HfNi in contact with amorphous HfO$_2$; r²SCAN (remark: a learned potential made the glass); vacuum WF of the gate electrode with the dielectric removed: 3.60 eV; work of separation with slabs frozen at the interface geometry: 3.49 J m-2
Y$_3$Au in contact with amorphous ZrO$_2$; r²SCAN (remark: a learned potential made the glass); vacuum WF of the gate electrode with the dielectric removed: 3.13 eV